Calculated properties

DFT (PBEsol) predicts that the Cr-Fe compound Cr₂Fe in Cmcm (remark: without LO-TO splitting) has an ω_max(Γ) of 327 cm^-1.
r2SCAN meta-GGA predicts that ordered Cd₀.₄Zn₀.₆Te in I-4m2 (remark: without LO-TO splitting) has an ω_max(Γ) of 189 cm^-1.
DFT (PBEsol) gives Sn4S7O in P1 (remark: without LO-TO splitting) an ω_max(Γ) of 691 cm^-1.
DFT (PBEsol) gives As₃Ga₃InN in Pm (+2% biaxial strain in the (010) plane) (remark: without LO-TO splitting) an ω_max(Γ) of 511 cm^-1.
r2SCAN meta-GGA gives the Zr-Rh-Pd-Cu compound ZrRhPdCu in Pmmm (remark: without LO-TO splitting) an ω_max(Γ) of 216 cm^-1.
MACE-MPA-0 (machine-learned potential) gives Ta2Sn in I4/mmm (remark: without LO-TO splitting) an ω_max(Γ) of 165 cm^-1.
PET-OMAD-S (machine-learned potential) predicts that cadmium tin sulfide (Cd₂SnS₃) in P-3m1 (remark: without LO-TO splitting) has an ω_max(Γ) of 243 cm^-1.
AM05 predicts that InGaPBi in P3m1 (remark: without LO-TO splitting) has an ω_max(Γ) of 317 cm^-1.